First-principles data

gaseous CdMe
functional: PBE0-D3(BJ)
Cd-C bond length (central atom to ligand): 2.229 Å
q(Cd) of the central atom, IAO: 0.51 e
net atomic charge of the central cadmium atom by Bader partitioning: 0.28 e

gaseous CdEt
functional: PBE0-D3(BJ)
Cd-C bond length (central atom to ligand): 2.295 Å
q(Cd) of the central atom, IAO: 0.43 e
net atomic charge of the central cadmium atom by Bader partitioning: 0.22 e